{"compound": "oxygen vacancy near the a-HfO2/a-InGaZn4O7 interface", "system": "2.9 Å into the amorphous InGaZn4O7 from interface 2, total charge +1, reaction: H in the O vacancy → the vacancy + H on a nearby anion", "method": "HSE06 + transition-state theory with a kT/h prefactor", "remark": "one path at one site in one model; an end point may not be fully relaxed; may include a change elsewhere in the stack; more than one step, with one saddle converged; not checked against measurements", "log10(k_forward [s⁻¹]), ZPE included, at 125 °C": 0.5, "log10(k_forward [s⁻¹]), ZPE included, at 400 °C": 5.8, "log10 of the backward rate constant in s⁻¹, including ZPE correction, at 125 °C": 5.3, "log10 of the backward rate constant in s⁻¹, including ZPE correction, at 400 °C": 8.7}